Simulation summary

We ran DFT-PBE on a two-dimensional crystal of Mo$_2$Zr$_2$Te$_3$Se$_5$ (remark: doubtful) and found that its work function is 4.94 eV.

When a two-dimensional crystal of Sc$_2$ZnS$_4$ (at the lattice parameters of ZnAl$_2$S$_4$) is calculated with PW91 (remark: doubtful), the work function is 6.82 eV.

We ran DFT (LDA) on a two-dimensional crystal of VTeSe (at the lattice parameters of NbTeSe) (remark: doubtful) and found that its work function is 5.24 eV.

We ran rev-vdW-DF2 on a sheet of GeSc2Te4 (-1.2% biaxial strain in its plane) (remark: doubtful) and found that its work function is 5.05 eV.

We ran WC on a two-dimensional crystal of TiSe$_2$ (at the lattice parameters of TaSe$_2$) and found that its work function is 5.39 eV.

We ran DFT-PBEsol on a two-dimensional crystal of C (remark: doubtful) and found that its work function is 4.31 eV.

We ran hybrid DFT (HSE06) on a sheet of RuFeBr6 (remark: doubtful: this k-mesh is coarse for a metal) and found that its work function is 5.99 eV.

We ran DFT (LDA) on a sheet of WVSe3Te (on the lattice of WMoSe3Te) (remark: doubtful) and found that its work function is 5.58 eV.

We ran DFT-PBEsol on a sheet of TiTe2 and found that its work function is 4.80 eV.

We ran WC on a two-dimensional crystal of MoTaS$_4$ (biaxial strain ε$_∥$ = -0.8%) and found that its work function is 6.03 eV.

We ran DFT-PBEsol on a two-dimensional crystal of SnHfSe$_{10}$ (remark: doubtful) and found that its work function is 5.26 eV.

We ran DFT-PBE on a two-dimensional crystal of ZrYCl$_2$ (biaxial strain ε$_∥$ = +2.4%) (remark: doubtful) and found that its work function is 4.82 eV.

We ran DFT-PBE on a sheet of HfVSe2Te2 (on the lattice of HfTaSe2Te2) (remark: doubtful) and found that its work function is 5.10 eV.

We ran DFT-PBEsol on a two-dimensional crystal of ordered W$_{0.5}$Mo$_{0.5}$Te$_2$ (biaxial strain ε$_∥$ = -1%) and found that its work function is 4.37 eV.

When a sheet of MnP2GeTe6 is calculated with DFT-PBEsol, the work function is 4.37 eV.

When a two-dimensional crystal of PtSTe is calculated with WC (remark: doubtful), the work function is 4.12 eV.

When a two-dimensional crystal of CoC$_2$N$_2$S$_2$ (biaxial strain ε$_∥$ = +3%) is calculated with DFT-PBE, the work function is 4.64 eV.

When a two-dimensional crystal of SnZrS$_4$ (at the lattice parameters of TiSnS$_4$) is calculated with DFT-PBEsol, the work function is 6.27 eV.

We ran DFT (LDA) on a two-dimensional crystal of ordered ZrS$_{1.5}$Se$_{0.5}$ (at the lattice parameters of Mo$_2$S$_3$Se) (remark: doubtful) and found that its work function is 5.74 eV.

When a sheet of CuO (on the lattice of SnO) is calculated with DFT-PBE, the work function is 4.90 eV.

We ran DFT-PBEsol on a two-dimensional crystal of SnVS$_4$ (biaxial strain ε$_∥$ = +0.75%) and found that its work function is 5.96 eV.

We ran DFT-PBE on a two-dimensional crystal of SnMoS$_4$ and found that its work function is 5.76 eV.

When a two-dimensional crystal of TiSiTe (at the lattice parameters of ZrSiTe) is calculated with hybrid DFT (HSE06) (remark: doubtful: this k-mesh is coarse for a metal), the work function is 4.96 eV.

We ran optB88-vdW on a two-dimensional crystal of TaAlSe$_2$Te$_2$ (remark: doubtful) and found that its work function is 4.99 eV.

When a sheet of HfZrSn2Se8 (+2.4% uniaxial strain in its plane, at right angles to a shortest lattice vector) is calculated with vdW-DF2 (remark: doubtful), the work function is 6.07 eV.

We ran BLYP on a sheet of Ga2SeTe2 and found that its work function is 4.76 eV.

We ran HSEsol on a two-dimensional crystal of SnSSe (at the lattice parameters of MoSSe) (remark: doubtful: this k-mesh is coarse for a metal) and found that its work function is 5.25 eV.

We ran DFT-PBE on a sheet of ZrPb3S8 (on the lattice of ZrSn3S8) (remark: doubtful) and found that its work function is 6.44 eV.

We ran DFT-PBE on a two-dimensional crystal of BiHfCl (biaxial strain ε$_∥$ = +2%) (remark: doubtful) and found that its work function is 3.78 eV.

When a two-dimensional crystal of Nb$_2$CS$_2$ (uniaxial strain ε$_{xx}$ = +3%, x ∥ shortest lattice vector) is calculated with DFT (r2SCAN), the work function is 5.75 eV.

We ran DFT-PBE on a two-dimensional crystal of NbS$_2$ and found that its work function is 6.07 eV.

We ran PW91 on a two-dimensional crystal of WTaS$_4$ and found that its work function is 5.89 eV.